Computed values

rhombohedral PdCu6 intermetallic (R-3m), Zn substituting for Cu (site 3 of 3), 1/24 substitution by r2SCAN meta-GGA -> a-axis length 4.084 Å, unit-cell parameter c 17.61 Å, ⟨dNN⟩ (dopant site, 14-fold coordination) 2.687 Å, ΔV/V (per-atom volumes) 0.602 %
monoclinic beryllium diphosphide (C2/c), Pb substituting for P (site 1 of 5), 1/16 substitution by AM05 (remark: doubtful) -> net μ_spin per cell 0.110 μB, largest on-site spin moment 0.034 μB
PtNiAl2 intermetallic, thin film exposing the (110) face, roughly 8 Å in thickness, outermost Al sites occupied by Ga by HSE06 hybrid DFT (remark: doubtful) -> DOS near EF (about ±0.2 eV) 0.331 states/eV per atom
hexagonal NbAu2 intermetallic (P6/mmm), Mo substituting for Nb, 1/9 substitution by LDA (VWN) -> DOS near EF (about ±0.4 eV) 0.465 states/eV per atom
monoclinic AlAsGa7P7 (Cm), Ge substituting for P (site 1 of 7), 1/14 substitution by r2SCAN meta-GGA -> computed largest spacing between adjacent energy levels near the Fermi level 1.008 eV, computed E_gap (HOMO-LUMO) 0.000 eV
tetragonal Ta5Mn4Fe intermetallic (P4/mmm), (110) surface plane, 4.3 Å slab by PBEsol+DMFT -> largest local d moment surviving at long times in the paramagnet 0.792 μB, largest instantaneous d-shell moment m_inst 2.093 μB, quasiparticle mass renormalisation 1.471
cubic Ti2MoAu intermetallic (Fm-3m), (110) surface plane, 8.9 Å slab by PET-OMAD-S (machine-learned potential) -> γ_surf 2.03 J/m^2
tetragonal CrAl8 intermetallic (I4/mmm), (001) surface plane, 3.9 Å slab by HSE06 hybrid DFT -> magnetic moment 0.46 μB/atom
tetragonal Mg5Cu4Zn intermetallic (P4/mmm), (110) surface plane, 8.8 Å slab by WC -> DOS near EF (about ±0.2 eV) 0.320 states/eV per atom
cubic ZrPdNiSn intermetallic (F-43m), Nb substituting for Zr, 1/8 substitution by r2SCAN+rVV10 (remark: doubtful) -> substitution energy E_sub 1.40 eV
rhombohedral Ge4S3SnTe2 (R3m) by DFT (PBEsol) -> shear modulus (VRH average) 23.29 GPa, E_VRH 59.75 GPa, elastic stiffness constant C11 104.3 GPa, elastic stiffness constant C12 26.11 GPa, elastic stiffness constant C13 29.21 GPa
monoclinic Cu4GeS8SiZn2 (C2) by PET-OMAD-S (machine-learned potential) -> incompressibility 85 GPa
orthorhombic As3Ga5InP3 (Pmm2), neutral vacant P site (next to 3 Ga and 1 In), 24-atom supercell by r2SCAN meta-GGA -> mean outward NN displacement Δr around the defect -0.165 Å, max. displacement of host atoms 0.748 Å
monoclinic lanthanum chromium oxide (La2CrO6) (C2/c), (001) surface plane, 16.0 Å slab by BEEF-vdW (remark: doubtful: it includes the strain energy of another functional's geometry) -> γ_surf 0.64 J/m^2
monoclinic HfS5SeSn2 (Cm) by HSE06+D3 -> ρ 5.051 g/cm3, avg. NN distance rNN 2.558 Å, a-axis length 13.78 Å, b-axis length 3.660 Å, unit-cell parameter c 8.925 Å, β angle of the conventional unit cell 106.8 degrees
monoclinic mercury phosphide (HgP2) (Cm) by r2SCAN+SOC (remark: doubtful: it includes the strain energy of another functional's geometry) -> E_form 0.04 eV/atom
monoclinic K2SeSnTe (P21/m) by DFT (PBEsol) -> harmonic mean of the directional hole effective masses 0.376 m_0
tetragonal SrRh2Sn2 intermetallic (P4/nmm), (100) surface plane, 9.0 Å slab by PET-OMAD-S (machine-learned potential) -> γ_surf 1.01 J/m^2
hexagonal zirconium aluminum nitride (Zr4AlN3) (P63/mmc), neutral vacant N site (site 1 of 2), 48-atom supercell by r2SCAN+SOC -> DOS near EF (about ±0.4 eV) 0.294 states/eV per atom
orthorhombic tantalum molybdenum silicide (TaMoSi) (Ima2) by DFT (PBEsol) -> Debye temperature derived from elastic moduli 436.7 K
rhombohedral titanium niobium carbide (TiNb5C3) (R3), neutral vacant C site, 36-site supercell, all Δμ = 0 relative to the elemental phases by HSE06 hybrid DFT (remark: doubtful: it includes the strain energy of another functional's geometry) -> E_f 3.05 eV
HfZr2TiSe8 (C2/m) by BEEF-vdW (remark: doubtful: it includes the strain energy of another functional's geometry) -> E_form -1.25 eV/atom
rhombohedral Sc4CoPd2Zn intermetallic (R-3m), neutral vacant Co site, 32-atom supercell by r2SCAN meta-GGA -> DOS near EF (about ±0.4 eV) 0.652 states/eV per atom
Cd6S4TeSe (C2) by PET-OMAD-S+D3(BJ) (machine-learned potential) -> E_form -0.52 eV/atom
orthorhombic Sc2PdCuAl4 intermetallic (Amm2), Nb substituting for Sc (next to 10 Al and 3 Cu), 1/8 substitution by r2SCAN meta-GGA -> a-axis length 6.598 Å, b-axis length 4.133 Å, unit-cell parameter c 9.704 Å, ⟨dNN⟩ (dopant site, 13-fold coordination) 2.982 Å, ΔV/V (per-atom volumes) -1.257 %
orthorhombic strontium calcium gallium oxide (SrCaGa4O8) (Imm2), neutral interstitial O, 28-site supercell, all Δμ = 0 relative to the elemental phases by HSE06 hybrid DFT -> E_f 1.32 eV
cubic cesium rubidium aluminum chloride (Cs2RbAlCl6) (Fm-3m), neutral interstitial Rb, 30-atom supercell by DFT-LDA -> net μ_spin per cell 0.981 μB, largest on-site spin moment 0.687 μB
hexagonal hafnium titanium nitride (HfTiN2) (P63/mmc), neutral vacant Hf site, 32-atom supercell by MS-PBEl -> DOS near EF (about ±0.4 eV) 0.305 states/eV per atom
2H-niobium disulphide, Ge substituting for Nb, 1/8 substitution by GFN1-xTB (tight binding) (remark: doubtful: it relaxed to a cell whose proportions differ from the given one's by over 8%) -> DOS near EF (about ±0.4 eV) 0.944 states/eV per atom
orthorhombic Ag2GeHgSe2Te2 (Fmm2), (110) surface plane, 15.3 Å slab by r2SCAN meta-GGA -> electron affinity 4.42 eV
monoclinic magnesium aluminum cadmium telluride (Mg3Al2Cd16Te21) (Cm), two solute atoms far from each other by HSE06 hybrid DFT (remark: doubtful: it includes the strain energy of another functional's geometry) -> binding energy Eb of the defect pair (negative for attraction) 0.099 eV
tetragonal cesium thallium niobium telluride (CsTl2NbTe4) (I-42m), (001) surface plane, 9.0 Å slab by HSE06 hybrid DFT -> computed band gap 2.48 eV